rVV10 gives a 2D slab of HfZrS4 [C2/c] (thickness of 2 layers) an ionization potential of 6.55 eV.
HSE06 predicts that TiCo4Ge6 (001) [I-42m] (d_slab = 12.7 Å) has a computed band gap of 0.00 eV.
TASK gives BaCu4P2 [P2/m] a density of states within about 0.4 eV of the Fermi level of 0.320 states/eV per atom.
HSE06 predicts that zinc at the copper position in CuInSiTe4 [I-4] (site fraction 1/5) (remark: doubtful: it includes the strain energy of another functional's geometry) has a substitution energy of 0.58 eV.
r2SCAN gives Nb2CrRu (110) [P4/mmm] (d_slab = 8.7 Å) (remark: doubtful: the cells may be in different spin or electronic states, so their differences needn't come from the stated change) a work function of 4.52 eV.
r2SCAN predicts that AlGa3S2Se4 [P1] has a bulk modulus of 34 GPa.
HSE06 gives BaCaZnAs2 (110) [Cmc21] (d_slab = 8.4 Å) an ionization potential of 3.38 eV.
revTPSS predicts that a neutral Lu vacancy in LuSi2NbO8 [I-4] (60-atom cell) has a net spin moment of the cell of 3 μB and a largest spin moment on one atom of 0.301 μB.
r2SCAN gives BaAu2Al3 [C2/m] a shortest distance between two atoms of 2.544 Å.
MS-PBEl gives LaScIn (001) [P4/nmm] (d_slab = 7.8 Å) (remark: doubtful) a density of states within about 0.2 eV of the Fermi level of 1.361 states/eV per atom.
r2SCAN predicts that EuHgPb (10-10) [P63mc] (d_slab = 8.6 Å) has a largest spin moment on one atom of 6.578 μB.
BEEF-vdW predicts that iodine at the sulfur position (next to 1 Mo and 2 W) in SnW2MoS8 [Pmm2] (site fraction 1/16) has a density of states within about 0.4 eV of the Fermi level of 0.278 states/eV per atom.
revTPSS predicts that HfZrNb2Se6Te2 [Pm] has a density of states within about 0.4 eV of the Fermi level of 0.499 states/eV per atom.
PBEsol gives a film with its surfaces parallel to the (001) planes of ZrTiSn (with a thickness of about 8 Å, orientation given in the ordered crystal's own axes) a work function of 3.57 eV.
HSE06 gives FeNb2S6 [C2/m] a magnetic moment of 0.21 μB/atom.
evGW0@r2SCAN predicts that Sc2O2ClBr [Pmm2] has a computed smallest direct gap of 7.091 eV.
r2SCAN predicts that Fe4Co4PtNi (010) [Amm2] (d_slab = 7.2 Å) has a magnetic moment of 2.03 μB/atom.
HISS predicts that Y2Sc4AsS5 [P1] has a computed band gap of 0.00 eV.
SevenNet-l3i5 (machine-learned potential) gives PdAu6In2 [C2/m] a shear modulus (Hill average) of 7.46 GPa, a Young's modulus (Hill average) of 21.91 GPa, a Poisson's ratio (Hill average) of 0.468, a longitudinal speed of sound in a polycrystal of 2.879 km/s, a transverse speed of sound in a polycrystal of 0.704 km/s and an elastic Debye temperature of 90.31 K.
r2SCAN+D3(BJ)-ATM gives sulfur at the phosphorus position in La8As3P3N [R-3m] (site fraction 1/6) a substitution energy of -1.54 eV.
SOGGA gives the (110) surface of FeCoNi4 [Pmm2] (4.0 Å film) a density of states within about 0.2 eV of the Fermi level of 1.299 states/eV per atom and a largest spin moment on one atom of 2.914 μB.
MACE-MPA-0 (machine-learned potential) predicts that Ba9Bi2AsO3 [P-3m1] has a formation energy of -1.48 eV/atom.
r2SCAN predicts that chlorine at the selenium position (next to 1 Mn, 1 Nb and 2 V) in NbVMnSe4 [P1] (site fraction 1/16) (remark: doubtful: the cells may differ in a second way, such as a distortion that only some of them made, so their differences needn't come from the stated change) has a density of states within about 0.4 eV of the Fermi level of 0.274 states/eV per atom.
HSE06 predicts that Na substituting for Ga (site 1 of 2) in monoclinic Ga2S3 [Cc] (4.17% Na) has a lattice constant a of 11.51 Å, a lattice constant b of 6.455 Å, a lattice constant c of 7.063 Å, a mean distance from the doped site to its 4 nearest neighbours of 2.667 Å and a change in volume per atom of 1.042 %.